VCr2Fe6 in Immm
functional: DFT-PBEsol
remark: doubtful: the cell and its end members may not have kept one structure
VCr8–VFe8 mixing energy (I4/mmm endmembers as reference): 55.18 meV atom⁻¹